A neutral Zn vacancy (site 1 of 3) in ZrPt6Zn5 [C2/m] (36-atom cell, from the pure elements) was studied in r2SCAN+SOC (remark: doubtful: it includes the strain energy of another functional's geometry), where its ΔEf equals 1.33 eV.
A neutral Sb-on-Al antisite (next to 3 As and 1 Sb) in Ga5Al2As4Sb3 [P1] (42-atom cell, from the pure elements) was studied in DFT-HSE06 (remark: doubtful: it includes the strain energy of another functional's geometry), where its ΔEf equals 2.37 eV.
A neutral Ag vacancy in Ag2CoSc6 [Amm2, orthorhombic] (27-atom host supercell, chemical potentials taken from the elemental phases) was studied in DFT-r2SCAN, where its ΔEf equals 1.30 eV.
Within PET-OMat-S (machine-learned potential), a neutral Ti-on-Sn antisite defect in SnTiScN [P63mc, hexagonal] (32-atom host supercell, chemical potentials taken from the elemental phases) is found to have a ΔEf of 1.14 eV.
Within r2SCAN+SOC, a neutral Pt vacancy in Pt2LaSrP2 [P-3m1, trigonal] (24-atom host supercell, chemical potentials taken from the elemental phases) (remark: doubtful: it includes the strain energy of another functional's geometry) is found to have a ΔEf of 1.45 eV.
Within DFT-HSE06, a neutral Au vacancy (site 2 of 4) in InAgAu [P3m1, trigonal] (48-atom host supercell, chemical potentials taken from the elemental phases) (remark: doubtful: it includes the strain energy of another functional's geometry) is found to have a ΔEf of 0.49 eV.
A neutral Ca-on-Fe antisite in double perovskite Ca2FeOsO6 [P21/c] (40-atom cell, from the pure elements) was studied in DFT-PBEsol (remark: doubtful: the cells may be in different spin or electronic states, so their differences needn't come from the stated change), where its ΔEf equals -2.11 eV.
Within PET-MAD-S 1.6+D3(BJ) (machine-learned potential), the neutral Cu interstitial in Zn7CdSe2Te6 [Pmm2, orthorhombic] (32-atom host supercell, chemical potentials taken from the elemental phases) is found to have a ΔEf of 1.43 eV.